DFT results

r2SCAN with the gap of HSE06, with independent particles run on Co2V2O7 (space group P21/c) finished: film's extinction coefficient k at 193 nm = 1.20, film's refractive index n at 193 nm = 2.44
r2SCAN with the gap of HSE06, with independent particles run on La6In11NbO28 (space group C2, monoclinic) finished: film's extinction coefficient k at 193 nm = 0.62, film's refractive index n at 193 nm = 2.28